DFT results

Crystal	Symmetry	System	Theory	Remark	Mean electron mass [electron masses]
Bi2STeI2	Pm	sheet, 2 layers	rVV10	-	0.22
InGa3Se3S	Pm	-	r2SCAN+D3(BJ)	-	0.17
Zn3Se2Te	Cc	-	DFT (LDA)	-	0.07
Bi3Sb3S4Te5	P1	-	rVV10	-	0.15
ordered ReSe0.5Te1.5	P-1	-	rVV10	doubtful: two programs disagree under rVV10	1.11
Sb2SSeI2	Pm	sheet, N = 2 layers	HISS+SOC	-	0.29
Sr8N4O	F-43m	-	DFT (LDA)	-	0.75
BiSb7O14	P1	-	DFT-r2SCAN	-	0.86
Fr2NaAlCl6	Fm-3m	-	r2SCAN+rVV10	-	0.42
CsNaMgO2	C2/c	-	DFT-PBEsol	-	0.32
ZrGeSeTe3	Cmc21	-	DFT (LDA)	-	0.41
HfH2Se2	C2/m	-	DFT-r2SCAN	doubtful	0.53
ordered Hf0.25Zr0.75S2	R-3m	-	r2SCAN+D3(BJ)	-	0.48
Al2B2P3Sb	R3m	-	DFT-PBEsol	-	0.36
HgZn2SSe2	Cm	-	DFT-r2SCAN	-	0.10
RbScTe2	R-3m	-	DFT-r2SCAN	-	0.67